{"formula": "CuCo₃", "sg": "P-6m2", "xc": "LDA", "net magnetic moment [μB/atom]": 1.13}
{"formula": "Nb₂ReS₄Se₂", "sg": "P3m1", "xc": "HSE06+D3(BJ)", "remark": "doubtful", "net magnetic moment [μB/atom]": 0.27}
{"formula": "Ba₂RuCoO₆", "sg": "Fm-3m", "xc": "r²SCAN", "net magnetic moment [μB/atom]": 0.67}
{"formula": "TiMoReS6", "sg": "P3m1", "case": "at 1 GPa", "xc": "rVV10", "net magnetic moment [μB/atom]": 0.06}
{"formula": "ScNbMnFe", "sg": "F-43m", "xc": "PBEsol", "net magnetic moment [μB/atom]": 0.11}
{"formula": "PrNi₅", "sg": "P6/mmm", "case": "+1.6% (0001) biaxial strain", "xc": "MGGAC", "remark": "doubtful", "net magnetic moment [μB/atom]": 0.64}
{"formula": "V2ClI5", "sg": "Amm2", "xc": "HSE06", "net magnetic moment [μB/atom]": 0.50}
{"formula": "YFe₂C₆", "sg": "P6/mmm", "case": "with the lattice vectors of YFe₂O₆", "xc": "WC", "net magnetic moment [μB/atom]": 0.44}
{"formula": "ZrPt₅Co₂", "sg": "I4/mmm", "case": "in the ferromagnetic phase", "xc": "HSE06", "net magnetic moment [μB/atom]": 0.67}
{"formula": "Ti3Cu4", "sg": "I4/mmm", "xc": "r²SCAN", "net magnetic moment [μB/atom]": 0.07}
{"formula": "LaCmBr₃Cl₃", "sg": "P-6", "case": "+3% strain along [11-20], no Poisson relaxation", "xc": "HSE06", "net magnetic moment [μB/atom]": 0.88}
{"formula": "Au5Co", "sg": "Cmmm", "case": "spins ferromagnetic", "xc": "PBEsol", "net magnetic moment [μB/atom]": 0.28}
{"formula": "Lu₃Fe₄Ge₄", "sg": "Immm", "xc": "PBE", "net magnetic moment [μB/atom]": 0.00}
{"formula": "Co₂Ga₂Se₅", "sg": "P-3m1", "xc": "LDA", "net magnetic moment [μB/atom]": 0.12}
{"formula": "IrNi4", "sg": "I4/mmm", "xc": "HSE12s", "net magnetic moment [μB/atom]": 0.86}
{"formula": "PdCo₂Pt₅Ni₂", "sg": "P2/m", "case": "+2% strain along [100], no Poisson relaxation", "xc": "PBEsol", "net magnetic moment [μB/atom]": 0.71}